compound & space group & system & theory & remark & result & expt. \\
\hline
post-perovskite Fe2O3 & - & under biaxial strain of -2.4% in the (001) plane, other dimensions fixed & PBEsol & - & density of states within about 0.2 eV of the Fermi energy 0.781 states/eV per atom; spin polarization near E_F -76.66 %; maximum site-projected spin moment 3.683 μB & unstrained Fe2O3 (α, corundum, R-3c): ordered moment = 5 μB (for Fe, approximate, neutron diffraction) \\
CsBiF4 & C2 & - & LDA & doubtful & theoretical VBM–CBM gap 4.45 eV & - \\
RuInO4 & P2_1/c & - & PBEsol+DMFT & - & largest paramagnetic-state d-shell local moment at long times 2.285 μB; instantaneous d-shell moment (maximum over sites) 2.626 μB & - \\
MnCo2Al3 & P4/mmm & - & PBEsol & without LO-TO splitting & ω_max(Γ) 411 cm⁻¹ & - \\